Task: estimate the PET-OMat-S (machine-learned potential) result for the magnesium mercury oxide MgHgO2 (space group P3m1, trigonal).
Answer: bulk modulus K 90 GPa

Q: What does MACE-MPA-0 (machine-learned potential) give for TaSiC2 (space group P3m1, trigonal)?
A: The bulk modulus K is 179 GPa.

Task: estimate the MACE-MPA-0 (machine-learned potential) result for the yttrium indium nitride Y2In3N5 (space group R-3m, rhombohedral).
Answer: bulk modulus K 141 GPa

Task: estimate the DFT (PBEsol) result for Nb3AlC2 (space group P63/mmc).
Answer: bulk modulus K 214 GPa

Task: estimate the PET-OMat-S (machine-learned potential) result for intermetallic NiCo3 (space group Pm-3m, cubic).
Answer: bulk modulus K 178 GPa

Measurements on InSb (F-43m) find a bulk modulus of 47 GPa (zincblende).
Task: estimate the DFT (LDA) result for zinc-blende InSb (space group F-43m).
Answer: bulk modulus K 47 GPa

Task: estimate the DFT (PBEsol) result for Ge4Te3Se (space group Pm-3m, cubic).
Answer: bulk modulus K 58 GPa

Task: estimate the MACE-MPA-0 (machine-learned potential) result for the strontium magnesium sulfide SrMgS2 (space group R-3m, rhombohedral).
Answer: bulk modulus K 57 GPa